Computed values

According to r²SCAN with semicore states, a Ga atom (bonded to 4 O at 1.80 to 1.87 Å) in amorphous In-Ga-Zn oxide (In:Ga:Zn = 1:3:6) (defect-free, quenched sample 8) (remark: such values missed their lab check; a learned potential made the glass) has a C_Q (e²qQ/h) of ⁷¹Ga of 28.7 MHz.
According to ωB97M-V/SMD//B3LYP-D4, the wet-etch step in which aqueous H2PO4⁻ breaks the Si-O bond of Si(OH)2-O in a Si(OH)2O(SiH2O) ring model of strained SiO2 (3 extra explicit H2O, [etchant] = 1 M, associative pathway) (remark: this method missed its lab check) has a relative Gibbs energy of the pre-reactive complex (25 °C, separated reactants as zero) of -0.1 kJ mol⁻¹, a ΔG‡(TS1) vs. separated reactants (Si–O formation, 25 °C) of 5.1 kJ mol⁻¹, a ΔG(separated reactants → intermediate adduct) at 25 °C of -16.5 kJ mol⁻¹, a Gibbs energy of the Si–O cleavage transition state (TS2) at 25 °C measured from the reactants at infinite separation of -6.2 kJ mol⁻¹ and a ΔG of the product complex vs. separated reactants (25 °C) of -97.2 kJ mol⁻¹.
At the HSE06 on r²SCAN+rVV10 geometries level, ZrO2 in the antipolar Pbca phase with Ca substituting on 3.12% of cation sites and O-site vacancies on 1.56% (compensating) plus 3.12% (uncompensated) of O sites (unstressed, disorder represented by a single Zr31CaO61 quasirandom cell) (remark: not checked against measurements) shows a calculated Eg (counting any defect levels) of 2.20 eV.
According to r²SCAN, F at the N site in amorphous HfO2 and amorphous SiO2 between TiN(001) electrodes with 1.7 additional O per nm² (in the electrode's outer plane at interface 1 (with the amorphous HfO2), at a site bonded to 5 Ti, 8.6×10¹³ per cm²) (remark: one site in one model; only its sign was checked against measurements) has a ΔΦB,n (> 0 when the effective work function increases) of -0.09 eV.
According to detailed balance with unit sticking on optB88-vdW//rev-vdW-DF2, PH3 adsorbed on Rh(100) (remark: the same calculation in rev-vdW-DF2 missed its lab check on binding energies) has a log10 of the desorption rate constant in s⁻¹ at 200 °C of -2.4, a log10 of the desorption rate constant in s⁻¹ at 300 °C of 0.7 and a log10 of the desorption rate constant in s⁻¹ at 400 °C of 2.7.
According to r²SCAN + one-dimensional multiphonon theory with HSE06 coupling, an Ir-for-Al substitution (Ir_Al) in wurtzite AlN (total magnetic moment 2 μB for q = 0 and 3 μB for q = -1) (remark: depends on where the coupling is taken; such values missed their lab check badly, and real capture can be far faster) has a direct multiphonon electron capture cross-section at 300 K, charge state 0 of 3.1e-18 cm².
At the r²SCAN level, an intact Si–O bond near the interface between Al2O3 and 4H-SiC(0001) (0.0 Å into the amorphous Al2O3 from interface 1, the Si face, (0001), of 4H-SiC against Al2O3, total charge 0, reaction: Si-O + H2 → Si-H + H-O) (remark: one path at one site in one model; only H's modes are counted; not checked against measurements) shows a ΔZPE of the forward barrier for H of -0.011 eV, a zero-point energy correction to the forward activation energy, with deuterium of -0.008 eV, a zero-point correction to the reverse barrier with hydrogen of -0.111 eV, a zero-point energy correction to the reverse barrier for deuterium of -0.079 eV, a ZPE correction to the reaction energy (H) of 0.100 eV and a ZPE correction to the reaction energy (D) of 0.071 eV.
At the rev-vdW-DF2//r²SCAN+rVV10 level, the reaction NMe2* → NMe* + CH3* (ligand's decomposition on a metal; following HNMe2 → NMe2* + H) on clean W(110) (slab model with a 1.13 nm² lateral cell) (remark: not checked against measurements) shows an E_act of 1.31 eV and a ΔE‡_rev of 2.70 eV.
At the r²SCAN with a full core hole level, a random O atom in amorphous In-Ga-Zn oxide (In:Ga:Zn = 2:1:3) (defect-free) (remark: such values missed their lab check; a learned potential made the glass) shows an O K-edge NEXAFS centroid position (528 to 548 eV, broadened by 1 eV, energy axis calibrated on the experimental ZnO peak, mean of the 5 absorbing sites with a first coordination shell of 2 In, 1 Ga and 1 Zn) of 538.65 eV, a site-averaged O K-edge NEXAFS centroid for the 8 atoms with a first coordination shell of 2 In and 2 Zn (528–548 eV window, 1 eV broadening, calibrated to the experimental peak position of ZnO) of 538.33 eV, a site-averaged O K-edge NEXAFS centroid for the 6 atoms with a first coordination shell of 3 In and 1 Zn (528–548 eV window, 1 eV broadening, calibrated to the experimental peak position of ZnO) of 538.27 eV, an O K-edge NEXAFS centroid position (528 to 548 eV, broadened by 1 eV, energy axis calibrated on the experimental ZnO peak, mean of the 4 absorbing sites with a first coordination shell of 1 In, 1 Ga and 1 Zn) of 538.39 eV, an O K-edge NEXAFS centroid position (528 to 548 eV, broadened by 1 eV, energy axis calibrated on the experimental ZnO peak, mean of the 11 absorbing sites with a first coordination shell of 1 In, 1 Ga and 2 Zn) of 538.46 eV and a site-averaged O K-edge NEXAFS centroid for the 4 atoms with a first coordination shell of 1 In and 3 Zn (528–548 eV window, 1 eV broadening, calibrated to the experimental peak position of ZnO) of 538.61 eV.
At the optB88-vdW//rev-vdW-DF2 level, the reaction MoF6* → MoF5* + F* on Si-terminated Mo3Si(110) precovered with 5.9 CH3 per nm² (1.35 nm² cell) (remark: the same calculation in rev-vdW-DF2 missed its lab check on clean surfaces' barriers; the layer rearranges into a higher form than its reference, and a lower one may exist; DFT didn't follow the whole path) shows an activation energy (Ea) relative to the adsorbed reactant state of 0.60 eV and an ETS(covered) − ETS(clean), both relative to the gas phase of 0.29 eV.
According to RPBE//rev-vdW-DF2, the reaction MoCp(CO)2(NO)(g) + 21/4 O2(g) → Mo(s) + 4 CO2(g) + 3 CO(g) + 1/2 N2(g) + 5/2 H2O(g) (remark: this method missed its lab check, putting depositions too far uphill) has a ΔE_elec of reaction of -20.25 eV, a Gibbs reaction energy at 200 °C, all gases at 1 bar each of -22.78 eV, a Gibbs reaction energy at 300 °C, all gases at 1 bar each of -23.30 eV and a Gibbs reaction energy at 400 °C, all gases at 1 bar each of -23.82 eV.
According to HSE06 ΔSCF on r²SCAN geometries, an In atom (with a share of the trapped electrons; neighbours O at 2.07, 2.18, 2.20, 2.37 and 2.37 Å; nearest metal In at 2.83 Å; 2.79 Å from the defect) at interstitial H (charge -1; as a hydroxyl; nearest metals Zn at 2.5 Å, Zn at 2.6 Å, In at 2.8 Å, Ga at 2.9 Å and Zn at 3.1 Å) in a-InGaZnO4 (low density, 5.24 g/cc) (remark: not checked against measurements; a learned potential made the glass; the structure isn't a minimum in HSE06; metals trap two of the electrons, and in HSE06 such forms are almost never as stable as charge +1; without the cell's charged background, about 0.2 eV higher per unit of positive charge) has a ΔBE(In 3d) relative to the In mean in the defect-free film of -0.46 eV.
At the binary-encounter-Bethe (BEB) theory on G0W0 levels//ωB97X-D3(BJ) level, gaseous InH2(NEtMe) (name: (ethylmethylamido)dihydridoindium) (remark: this method missed its lab check) shows a total electron-impact ionization cross section at the peak of 17.0 Å².
At the RPBE on rescaled r²SCAN geometries level, the interstitial-interstitial H–N complex in Al in No. 225 (108-atom host supercell) (remark: not checked against measurements) shows a maximum binding energy among the configurations examined (attraction positive) of 0.138 eV.
According to r²SCAN+rVV10//rev-vdW-DF2, SiH3SiH2SiH2 adsorbed on Co/Si-terminated CoSi(100) precovered with 2.6 acac per nm² (1.56 nm² cell, acac: acetylacetonate) (remark: the same calculation in rev-vdW-DF2 missed its lab check on clean surfaces; the slab's lower magnetic state isn't used) has a formation energy ΔEf with respect to gaseous SiH4 and H2 of -1.51 eV.
According to ωB97M-V//ωB97X-D3(BJ), the gas-phase dissociative ionization e⁻ + Se(NHMe)(NEtMe) → Se(NEtMe)⁺ + NHMe + 2 e⁻ (remark: not checked against measurements) has a thermodynamic threshold energy at 0 K of 9.61 eV.
At the LDA level, the antipolar Pbca phase of Hf0.5Zr0.5O2 with 6.25% Sn substitution on the cation sublattice (epitaxial constraint: polar phase (001), biaxial strain -2%, orientation of lowest energy for this phase, 1 SQS, Hf15Zr15Sn2O64) (remark: not checked against measurements) shows a relative energy (polar Pca2_1 film = 0) of -43.9 meV per formula unit.
At the r²SCAN+rVV10 level, a single O adatom on monolayer MoSe2 shows a distance to the closest Mo atom at the energetically most favorable site of 1.98 Å, an elevation above the unadsorbed surface's outermost atom at the energetically lowest site of -1.66 Å, a Bader partial charge at the energetically preferred site of -1.13 e and an unsigned Hirshfeld spin moment of the adatom in its ground-state adsorption site of 0.00 μB.
According to HSE06+D3(BJ)//r²SCAN+rVV10, a supported Au cluster (4 atoms) on clean TiO2(110) in the rutile structure (lowest-lying isomer found, unreacted with the support) (remark: the same calculation in r2SCAN+rVV10 missed its lab check; depends on the slab's thickness) has an energy gain per atom on clustering of isolated adatoms (positive if clustering is favorable) of 1.46 eV, a cluster binding energy per atom with respect to atoms in vacuum (> 0 if bound) of 2.27 eV and a fragmentation energy, N → 2 + 2 atoms, both fragments adsorbed of 0.75 eV.
According to CCSD(T)//ωB97X-D3(BJ), the gas-phase dissociative electron attachment e⁻ + SiF2(NHtBu) → SiF(NHtBu) + F⁻ (remark: not checked against measurements) has a thermodynamic threshold energy at 0 K of 1.17 eV.
At the GGA-PBEsol level, antisite disorder in Al3Y in P63/mmc (long-range order parameter 0.75, where 1 is ordered and 0 random) (remark: the lattice partly rebuilt itself on relaxing) shows a calculated density of 3.61 g/cc and a relative volume difference from the pristine crystal with the same number of sites (uncertain by 0.5 percentage points or more) of 2.0 %.
According to r²SCAN+rVV10, Be+Si co-substituted rocksalt GaN (cation-site fractions: 25% Be, 25% Si) (unstressed, disorder represented by a single Ga24Be12Si12N48 quasirandom cell) (remark: this method missed its lab check) has a relative energy with respect to the wurtzite phase of 863.1 meV per formula unit.
According to ωB97M-V/SMD//B3LYP-D4, the reaction CH3C(O)OOH + Si(OH)3(SiH2F) → CH3COOH + Si(OH)3(OSiH2F) in aqueous solution (purely implicit solvation in pure water, undissociated molecules at 1 M) (remark: checked against only a few measurements) has a G(products) − G(reactants) at 25 °C of -585.5 kJ mol⁻¹ and an electronic reaction energy of -595.0 kJ mol⁻¹.
At the RPBE-D3(0) on r²SCAN+rVV10 geometries level, one N atom on free-standing monolayer 1H-MoS2 with O in place of one S of the upper face (at the transition state for passing through) shows a total magnetic moment of 1 μB.
According to PBEsol ΔSCF on r²SCAN+rVV10 geometries, a C atom (in a molecule with no bond to the surface; bonded to 2 H and 2 C) of intact adsorbed Si(nPr)(OMe)3 on α-cristobalite SiO2(101) slab with single (Q3) silanols at a coverage of 4.9 nm⁻² (0.61 nm⁻² coverage) (remark: not checked against measurements) has a core-level C 1s binding-energy shift (relative to C bonded to 2 H and 2 C in gaseous Si(nPr)(OMe)3) of 0.60 eV.
At the RPBE level, Au replacing Co at the 1/3⟨11-20⟩(0001) edge dislocation in Co in No. 194 (Burgers vector b = 1/3⟨11-20⟩, dislocation line ∥ ⟨1-100⟩, glide plane (0001), defect spacing along the line 8.7 Å) shows a shortest interatomic distance to Au at the core of 2.56 Å, a Löwdin atomic charge of Au at the dislocation core of 0.28 e, a local magnetic moment of Au at the dislocation core (Hirshfeld partitioning) of 0.07 μB, a distance from the dislocation core center to the most stable site of 3.1 Å and an excess Voronoi volume of the lowest-energy site, evaluated in the undecorated dislocation core of 6.3 %.
At the rev-vdW-DF2 level, solid Fe(C5H4I)(C5H5) (C5H4I has SMILES Ic1cc[cH-]c1) (molecular crystal, space group Pc, 4 formula units per primitive cell) (remark: this method missed its lab check on differences between like compounds; melting and decomposition are ignored; this method overstates metal-organics' vapor pressures, on average over tenfold; this functional's sublimation energies depend on the pseudopotentials) shows a vapour pressure at 25 °C expressed as log₁₀(p/Pa) of -0.3, a vapour pressure at 75 °C expressed as log₁₀(p/Pa) of 1.9, a vapour pressure at 125 °C expressed as log₁₀(p/Pa) of 3.6 and a sublimation point at 1 Torr of 353 K.
According to r²SCAN with semicore states, a Zn atom (bonded to 4 O at 1.89 to 2.03 Å) in amorphous Ga-Zn mixed oxide with a molar Ga-to-Zn ratio of 2:1 (defect-free, melt-quenched sample 5) (remark: such values missed their lab check; a learned potential made the glass) has a ⁶⁷Zn quadrupolar coupling constant C_Q of -22.8 MHz.
According to r²SCAN, the 12 O atoms (those within 4 Å of the defect) at an O vacancy holding one H (charge -1; as H on metal; the missing O was bonded to 2 In and 2 Ga; nearest metals Ga at 1.6 Å, In at 2.1 Å, Ga at 2.2 Å, In at 2.8 Å and Zn at 3.4 Å) in amorphous In-Ga-Zn oxide (In:Ga:Zn = 3:2:1) (remark: not checked against measurements; a learned potential made the glass; it may ionize in a larger cell; metals trap two of the electrons, and in HSE06 such forms are almost never as stable as charge +1; without the cell's charged background, about 0.2 eV higher per unit of positive charge) has an average initial-state O 1s BE shift vs. the same atoms in the defect-free cell of -0.07 eV.
At the LAK on r²SCAN geometries level, an O atom (bonded to 1 In and 2 Ga; 3.86 Å from the defect) at interstitial H (charge -1; as H on metal; nearest metals In at 1.8 Å, In at 2.0 Å, Ga at 2.8 Å, Ga at 2.8 Å and In at 3.2 Å) in amorphous In-Ga oxide (In:Ga = 1:5) (remark: such values missed their lab check; a learned potential made the glass; usually not the lowest form at this charge; includes a lasting rearrangement of the glass) shows a nuclear quadrupole coupling constant C_Q of ¹⁷O of 6.12 MHz.
At the r²SCAN on HSE06 geometries level, Ca on Hf's site next to Ti on Hf's site in monoclinic HfO2 in P21/c (charge -1, spin 1/2, about C1 symmetry, nucleus: Ca with 7 O at 2.19 to 2.53 Å, part of the defect, 4.51 Å from the atom with the most spin) (remark: this charge is never the stable one; the isotropic part lacks core polarization) shows an isotropic ⁴³Ca hyperfine coupling a of -3.92 MHz and an anisotropic ⁴³Ca hyperfine constant b (A∥ = a + 2b) of -0.95 MHz.
At the r²SCAN+rVV10 level, the band of the bend of SiH bonded to Ge and two Si (2 modes per cell) beside the reacting site before the step AsH3(g) → AsH2* + H* (at two bonded surface atoms (bare Ge and bare Ge)) on otherwise H-saturated Si(110) surface (computational cell 1.3 nm² in area) shows a minimum harmonic wavenumber among the band's modes of 609 cm⁻¹ and an ω_harm (highest mode of the band) of 642 cm⁻¹.